Computed values

Q: What does HSE06 give for Sn4Ni7MgO16 (R-3m, no. 166)?
A: The formation energy from the elements is -1.6 eV per atom.

Q: What does r²SCAN give for Pd14MnLiS16 (C2, no. 5)?
A: The formation energy from the elements is -0.5 eV per atom.

Q: What does r²SCAN give for lutetium pyrogermanate (Pnma, no. 62)?
A: The formation energy from the elements is -2.8 eV per atom.

Task: estimate the r²SCAN result for PtNi3Mg2 (R-3m, no. 166).
Answer: formation energy from the elements -0.3 eV per atom

Task: estimate the HSE06 result for Mg38GeO40 (I4/m, no. 87).
Answer: formation energy from the elements -2.7 eV per atom

Task: estimate the r²SCAN result for BiSrBaCs3O6 (C2, no. 5).
Answer: formation energy from the elements -1.9 eV per atom

Q: What does r²SCAN give for Ti4Cu2O9 (P-1, no. 2) (treated as non-magnetic)?
A: The formation energy from the elements is -2.7 eV per atom.

Q: What does r²SCAN give for NbTaC (Pnma, no. 62)?
A: The formation energy from the elements is -0.6 eV per atom.

Task: estimate the r²SCAN result for SnOs2Zr3LaBaS (I4/mmm, no. 139).
Answer: formation energy from the elements -1.0 eV per atom

Task: estimate the r2SCAN+U result for W7HfO24 (P-1, no. 2).
Answer: formation energy from the elements -2.2 eV per atom

Q: What does r²SCAN give for Zr2PbBaO6 (R3, no. 146)?
A: The formation energy from the elements is -3.1 eV per atom.

Task: estimate the r2SCAN+rVV10 result for AlInRh2 (P4/mmm, no. 123).
Answer: formation energy from the elements -0.8 eV per atom